Simulation summary

We ran r²SCAN+SOC on the neutral Va_Ga defect (4-fold site) in Al2 Ca3 Ga4 [C2/m, No. 12] (vs. pure elements, 27 atoms/cell) (remark: doubtful: it includes the strain energy of another functional's geometry) and found that its E_f is 1.53 eV.
We ran r²SCAN+D3(BJ) on the Sb_Ti defect in Cs2 F6 Ti1 [Fm-3m, No. 225] (1/4 substitution) and found that its total spin moment per cell is 1 Bohr magnetons and its largest local magnetic moment (spin contribution) is 0.225 Bohr magnetons.
We ran SevenNet-0 (machine-learned potential) on Ba substituting for Sr in Sr2TiAlO6 [Fm-3m] (1 in 8) and found that its substitution energy is 0.56 eV.
When the (010) surface of SrLaCuTe3 [P21/m] (8.7 Å film) is calculated with HSE06, the calculated bandgap is 2.07 eV.
When a (100)-oriented slab of B2 Ti2 W1 (≈9-Å-thick layer, indices in the ordered crystal's lattice basis) is calculated with optB86b-vdW, the density of states within about 0.2 eV of the Fermi energy is 0.636 states/eV per atom.
We ran PBEsol on the Zr_Ca defect in Ca1 La2 Mg1 [P4/mmm, No. 123] (1/8 substitution) and found that its density of states within about 0.4 eV of the Fermi energy is 1.262 states/eV per atom.
We ran mBEEF on Ge1 Ru1 Si1 [P4/nmm, No. 129] and found that its density of states within about 0.2 eV of the Fermi energy is 0.231 states/eV per atom.
We ran r²SCAN+rVV10+SOC on Lu substituting for Sn in L12 Ni3Sn [Pm-3m] (1 in 8) and found that its substitution energy is -0.41 eV.
We ran HSE06 on a neutral P vacancy (site 4 of 6) in InGaAl4P6 [P3m1] (48-atom cell) (remark: doubtful) and found that its total spin moment per cell is 0.500 Bohr magnetons and its largest local magnetic moment (spin contribution) is 0.037 Bohr magnetons.
We ran PET-OMat-S (machine-learned potential) on Y substituting for Th (4-fold site) in Th3N4 [R-3m] (1 in 21) and found that its substitution energy is 1.11 eV.
When the Cu1 Ge2 Pd8(001) surface [Immm, No. 71] (film 11.5 angstroms in thickness) is calculated with r2SCAN, the density of states within about 0.2 eV of the Fermi energy is 0.423 states/eV per atom.
We ran BEEF-vdW on C1 N6 Ta5 W2 [P3m1, No. 156] and found that its density of states within about 0.4 eV of the Fermi energy is 0.306 states/eV per atom.
We ran r2SCAN on the Rh2 W1(001) surface [I4_1/amd, No. 141] (film 11.5 angstroms in thickness) and found that its WF is 4.99 eV.
We ran r²SCAN+rVV10 on Co1 Mn2 O3 S3 [Cm, No. 8] and found that its average volume per atom is 13.4 Å³/atom.
When the neutral Va_Mo defect (site 3 of 3) in Mo5 Nb1 [C2/m, No. 12] (36 atoms per supercell) is calculated with r²SCAN+SOC, the density of states within about 0.4 eV of the Fermi energy is 0.636 states/eV per atom.
When the (010) surface of Cu2CdGeSe4 [Pmn21] (13.7 Å film) is calculated with SOGGA, the EA is 4.54 eV.
When Cs6KNaS4 [I-42m] is calculated with BEEF-vdW, the average volume per atom is 43.7 Å³/atom.
We ran r2SCAN on the neutral Va_Hf defect in Ag1 Hf2 Zn2 [P4/mbm, No. 127] (vs. pure elements, 30 atoms/cell) and found that its E_f is 2.90 eV.
We ran r²SCAN+D3(BJ) on the neutral Ge_Ir defect (6-fold site) in Ge6 Ir7 Ti4 [Im-3m, No. 229] (vs. pure elements, 34 atoms/cell) and found that its E_f is 5.15 eV.
We ran r2SCAN on Pd1 Rh1 Se3 [R-3, No. 148] and found that its average volume per atom is 19.8 Å³/atom.
When Au3 Ca2 Y1 [Cmmm, No. 65] is calculated with PBEsol, the Debye temperature from elastic constants is 202.0 K.
When Cd1 Pt10 Sb1 Si2 [I4/mmm, No. 139] is calculated with PBEsol, the polycrystalline longitudinal elastic wave velocity v_l is 4.393 km/s, the polycrystalline transverse sound velocity is 2.113 km/s and the Debye temperature from elastic constants is 282.5 K.
When the neutral Va_I defect (site 1 of 2) in Br2 I2 Pt1 [P-1, No. 2] (vs. pure elements, 30 atoms/cell) is calculated with r2SCAN (remark: doubtful: it includes the strain energy of another functional's geometry), the E_f is 1.80 eV.
We ran PBEsol on Al3 Ga2 Mg2 [C2/m, No. 12] and found that its bulk modulus B_0 is 63 GPa.
When the I_S defect (next to 1 Hf and 2 Sn) in Hf1 S2 Se6 Sn3 [Pm, No. 6] (1/4 substitution) is calculated with HSE06+D3(BJ) (remark: doubtful: it includes the strain energy of another functional's geometry), the substitution energy is -0.02 eV.
When the Y_Sc defect in Cl6 K3 Sc1 [R-3, No. 148] (1/4 substitution) is calculated with PET-OMat-S (machine-learned potential), the substitution energy is -0.76 eV.
We ran revPBE0 on the Pb_Sn defect in Ge2 Si2 Sn1 [P-1, No. 2] (1/6 substitution) (remark: doubtful) and found that its calculated largest eigenvalue gap in the neighborhood of the Fermi level is 1.349 eV and its calculated gap between the highest occupied and lowest unoccupied levels is 1.349 eV.
We ran PET-MAD-S 1.6 (machine-learned potential) on ZrWMoN2 [Cc] and found that its min. optical phonon freq. at Γ (imag. as negative) is 122.5 cm-1.
We ran MACE-MPA-0 (machine-learned potential) on Cu4CdSn3Bi4 [P-43m] and found that its ΔE_f is 0.07 eV/atom.
When the Cd_Pd defect in Au3 Mg1 Pd3 [P6_3/m, No. 176] (1/12 substitution) is calculated with r²SCAN+SOC (remark: doubtful: it includes the strain energy of another functional's geometry), the substitution energy is -0.11 eV.
When the Pd2 Sn1 Ti2(10-11) surface [R-3m, No. 166] (film 11.1 angstroms in thickness) is calculated with MACE-MPA-0 (machine-learned potential), the surface energy σ is 1.48 J m-2.
We ran HISS on the neutral Va_O defect (1-fold site) in a sheet of Co1 Mo1 O6 Te1 (36 atoms per supercell) (remark: not the ground state) and found that its calculated largest eigenvalue gap in the neighborhood of the Fermi level is 2.239 eV, its calculated gap between the highest occupied and lowest unoccupied levels is 2.239 eV, its total spin moment per cell is 12 Bohr magnetons and its largest local magnetic moment (spin contribution) is 2.715 Bohr magnetons.